Hf2Zr2Ti3 in C2/m, monoclinic was studied in r2SCAN, where its worst-axis resistivity scaling figure of merit ρ0 × λ equals 21.9 ×10⁻¹⁶ Ω m². Within r2SCAN, HfAuZn in P-6m2 is found to have a DOS(EF) of 0.60 per eV per atom. Within r2SCAN, MgPd12In3 in P4/mmm, tetragonal is found to have a plasma energy of 4.47 eV, a vF,rms of 3.98 ×10⁵ m/s, a resistivity–mean free path product (ρλ) of 11.8 ×10⁻¹⁶ Ω m², an ωp,min of 3.80 eV, a max. plasma freq. of 4.76 eV and a ρλ product along the best axis of 10.4 ×10⁻¹⁶ Ω m². CaIrZn3 in P4/nmm, tetragonal was studied in r2SCAN, where its Fermi-level DOS including spin-orbit effects equals 0.39 per eV per atom and its E_coh (SOC) equals 2.94 eV atom⁻¹.